According to RPBE, an Si-site Mn substitution at the coincidence interface joining tetragonal WSi₂(110) to Si-terminated 3C-SiC(111) (solute coverage 1 atom per 0.71 nm², 4:9 coincidence cell, 0.2° rotation, SiC strained -1.7% and -2.5%) (remark: the same calculation in r2SCAN missed its lab check; an idealized interface, with no sites tried inside the SiC; includes a transfer of charge that parted faces wouldn't have) has a Rice-Wang ΔW_sep per solute, solute retained on the cleaved SiC surface (< 0 embrittling) of 0.81 eV.